Computed values

ordered Mg0.25Hg0.5Cd0.25Te in I-42m, no. 121 by r²SCAN+rVV10 → single-axis rms displacement u_rms (Mg, 298 K) 0.153 Å, single-axis rms displacement u_rms (Hg, 298 K) 0.196 Å, single-axis rms displacement u_rms (Cd, 298 K) 0.165 Å, single-axis rms displacement u_rms (Te, 298 K) 0.144 Å
zeta-N3Ti4 by r²SCAN → single-axis rms displacement u_rms (Ti, 298 K) 0.057 Å, single-axis rms displacement u_rms (N, 298 K) 0.059 Å